Calculated properties

H-transfer step from adsorbed CHCHCHCCCHO to the Ir(211) surface, CHCHCHCCCHO* → CCHCHCCCHO* + H*; harmonic transition-state theory on rev-vdW-DF2 (remark: this method missed its lab check on barriers); log10 of the forward rate constant in s⁻¹ at 200 °C 8.4; log10 of the forward rate constant in s⁻¹ at 300 °C 9.3; log10 of the forward rate constant in s⁻¹ at 400 °C 9.9; log10 of the reverse reaction rate per site in s⁻¹ at unit coverages and 300 °C 5.1
splitting of surface-bound Mo(NH3)Cl4 into surface-bound Mo(NH3)Cl3 and one chlorine adatom on the (001) face of beta-Mo2N terminated by molybdenum and nitrogen; harmonic transition-state theory on optB88-vdW//rev-vdW-DF2 (remark: the same calculation in rev-vdW-DF2 missed its lab check on barriers); log10 of the forward rate constant in s⁻¹ at 200 °C 8.7; log10 of the forward rate constant in s⁻¹ at 300 °C 9.4; log10 of the forward rate constant in s⁻¹ at 400 °C 10.0; log10 of the reverse reaction rate per site in s⁻¹ at unit coverages and 300 °C 7.7
reaction RuO(dmpd)* → Ru(dmpd)* + O* on Ru(10-11), dmpd: 2,4-dimethylpentadienyl; harmonic transition-state theory on optB88-vdW//rev-vdW-DF2 (remark: the same calculation in rev-vdW-DF2 missed its lab check on barriers); log10 of the forward rate constant in s⁻¹ at 200 °C 10.3; log10 of the forward rate constant in s⁻¹ at 300 °C 10.8; log10 of the forward rate constant in s⁻¹ at 400 °C 11.1; log10 of the reverse reaction rate per site in s⁻¹ at unit coverages and 300 °C 6.8
H loss from cyclo[CH2CH2CH2CH2CH2CH]* to the surface, giving cyclo[CH2CH2CH2CH2CHCH]* + H*, on Mo(110); harmonic transition-state theory on optB88-vdW//rev-vdW-DF2 (remark: the same calculation in rev-vdW-DF2 missed its lab check on barriers); log10 of the forward rate constant in s⁻¹ at 200 °C 10.5; log10 of the forward rate constant in s⁻¹ at 300 °C 10.9; log10 of the forward rate constant in s⁻¹ at 400 °C 11.2; log10 of the reverse reaction rate per site in s⁻¹ at unit coverages and 300 °C 4.5
splitting of adsorbed CH into adsorbed carbon and hydrogen atoms on the rhodium (111) surface already carrying 4.0 carbon atoms per square nanometer, 1.01 nm² surface supercell; harmonic transition-state theory on r2SCAN+rVV10//rev-vdW-DF2 (remark: the same calculation in rev-vdW-DF2 missed its lab check on clean surfaces' barriers; the slab's lower magnetic state isn't used); log10 of the forward rate constant in s⁻¹ at 200 °C 0.8; log10 of the forward rate constant in s⁻¹ at 300 °C 3.0; log10 of the forward rate constant in s⁻¹ at 400 °C 4.6; log10 of the reverse reaction rate per site in s⁻¹ at unit coverages and 300 °C 7.9
dissociation of adsorbed Ta(C2H4)(CH3)3Cl into adsorbed Ta(CH3)3Cl and C2H4 on the Al-terminated Al3Ta(110) surface; harmonic transition-state theory on optB88-vdW//rev-vdW-DF2 (remark: the same calculation in rev-vdW-DF2 missed its lab check on barriers; a lower path, on which other bonds change too, may exist); log10 of the forward rate constant in s⁻¹ at 200 °C -0.2; log10 of the forward rate constant in s⁻¹ at 300 °C 2.5; log10 of the forward rate constant in s⁻¹ at 400 °C 4.4; log10 of the reverse reaction rate per site in s⁻¹ at unit coverages and 300 °C -4.1
the reaction SiFN(CH3)2* → SiN(CH3)2* + F* on Si-terminated tetragonal WSi2(112); harmonic transition-state theory on r2SCAN+rVV10//rev-vdW-DF2 (remark: the same calculation in rev-vdW-DF2 missed its lab check on barriers); log10 of the forward rate constant in s⁻¹ at 200 °C 3.8; log10 of the forward rate constant in s⁻¹ at 300 °C 5.6; log10 of the forward rate constant in s⁻¹ at 400 °C 6.8; log10 of the reverse reaction rate per site in s⁻¹ at unit coverages and 300 °C 3.8
elementary step AlCl3* → AlCl2* + Cl* on the Al-terminated (110) surface of γ-TiAl; harmonic transition-state theory on r2SCAN+rVV10//rev-vdW-DF2 (remark: the same calculation in rev-vdW-DF2 missed its lab check on barriers; the slab's lower magnetic state isn't used); log10 of the forward rate constant in s⁻¹ at 200 °C 9.9; log10 of the forward rate constant in s⁻¹ at 300 °C 10.4; log10 of the forward rate constant in s⁻¹ at 400 °C 10.8; log10 of the reverse reaction rate per site in s⁻¹ at unit coverages and 300 °C 11.7; log10 of the probability of reaction per surface impingement from the gas at 300 °C 0.0
SiClF3(ads) → SiClF2(ads) + F(ads) on Si-terminated C54-phase TiSi2(111); harmonic transition-state theory on optB88-vdW//rev-vdW-DF2 (remark: the same calculation in rev-vdW-DF2 missed its lab check on barriers; DFT didn't follow the whole path); log10 of the forward rate constant in s⁻¹ at 200 °C 3.5; log10 of the forward rate constant in s⁻¹ at 300 °C 4.9; log10 of the forward rate constant in s⁻¹ at 400 °C 5.9; log10 of the reverse reaction rate per site in s⁻¹ at unit coverages and 300 °C 3.3; log10 of the probability of reaction per surface impingement from the gas at 300 °C -8.1